First-principles data

1. Be3ZnSe4 (P-4m2), (114) surface: r²SCAN+rVV10 surface energy per unit area 0.64 J m-2
2. Tl3PbNbO5 (Cm), (101) surface: DFT (r2SCAN) surface energy per unit area 0.36 J m-2
3. CrMoSe2S2 (P-6m2), (11-28) surface: r²SCAN+rVV10 surface energy per unit area 1.01 J m-2
4. aurostibite (AuSb2), (100) surface: DFT (r2SCAN) surface energy per unit area 0.38 J m-2